Calculated properties

When a Si dangling bond (three C back bonds) near the interface of SiO2 with the polar faces of 4H-SiC (0.8 Å into the 4H-SiC from interface 1, the Si face, (0001), of 4H-SiC against SiO2, total charge 0, reaction: Si-H → bare Si + H on a nearby anion) is calculated with r²SCAN + transition-state theory with a kT/h prefactor (remark: one path at one site in one model; the same calculation in HSE06 missed its lab check), the log10 kf (kf in s⁻¹, ZPE-corrected) at 125 °C is -25.0 and the log10 kf (kf in s⁻¹, ZPE-corrected) at 400 °C is -9.3.